HSE06@PBE predicts that the (10-10) surface of InGa5N6 (P31m) (4.9 Å film) has a calculated band gap of 2.34 eV. r2SCAN meta-GGA predicts that MoSeTe7W3 (#6) has a calculated band gap of 0.00 eV. PBE+D3(BJ) gives Mo2NbO8W (#1) a density of 7.094 g/cm³, a mean distance to the nearest neighbour of 2.032 Å, a lattice constant a of 5.192 Å, a lattice constant b of 5.724 Å, a lattice constant c of 5.724 Å and a mean distance from W to its 6 nearest neighbours of 2.029 Å. DFT (PBEsol) gives a (001) film of manganese diselenide (MnSe2) (~9 Å thick) (remark: not the ground state) a lattice constant a of 5.795 Å, a lattice constant b of 5.795 Å, a mean distance to the nearest neighbour of 2.363 Å and a height between the outermost atoms of 7.650 Å. r2SCAN meta-GGA gives a sheet of Hf2PtS8Zr a calculated band gap of 1.13 eV. DFT (PBE) predicts that tetragonal hafnium dioxide(100) surface (10.8 Å thick) has an ionization energy of 5.76 eV. r2SCAN+rVV10 predicts that a neutral nitrogen-site vacancy (V_N) (next to 3 Ga and 1 In) in AlGaInN3 (#156) (24-atom supercell, elemental reference states) (remark: doubtful: it includes the strain energy of another functional's geometry) has a formation energy of 3.28 eV. r2SCAN+SOC predicts that a neutral B interstitial in W2MoN3 (P-6m2) (under +2% of biaxial strain in the (0001) plane, 24-atom cell) has a density of states within about 0.4 eV of the Fermi level of 0.373 states/eV per atom. DFT (PBEsol) gives L21 AlMnNi2(110) surface (8.1 Å thick) a magnetic moment of 1.01 μB per atom. HSE06 hybrid DFT predicts that Ru substituting for Re (site 2 of 4) in MoRe2Se4 (P1) (1 in 8) (remark: doubtful) has a calculated widest gap near the Fermi level of 0.743 eV. MEAM (force field) gives B20 AlPt(001) surface (7.3 Å thick) a surface energy of 1.26 J/m². PBE+D3(BJ) gives a neutral S vacancy (site 2 of 3) in HfZrS3Te (P3m1) (24-atom cell) a density of states within about 0.4 eV of the Fermi level of 0.361 states/eV per atom. PBE+D3 gives a neutral zinc-site vacancy (V_Zn) (site 3 of 3) in HgSe2Te2Zn3 (#25) (32-atom supercell) a net spin moment of the cell of 0.000 μB and a largest spin moment on one atom of 0.000 μB. DFT-LDA predicts that a neutral indium-on-antimony antisite (In_Sb) (next to 4 Al) in Al2GaIn3Sb6 (#156) (36-atom supercell) has a calculated gap between filled and empty levels of 0.000 eV. DFT-LDA predicts that antimony replacing sulfur (Sb_S) (site 6 of 7) in Mo3NbS7Se (#156) (1 of 21 replaced) (remark: doubtful) has a density of states within about 0.4 eV of the Fermi level of 0.189 states/eV per atom. DFT (PBEsol) predicts that zinc replacing gallium (Zn_Ga) (5-fold site) in Ga3PtY (#119) (1 of 15 replaced) has a density of states within about 0.4 eV of the Fermi level of 0.424 states/eV per atom.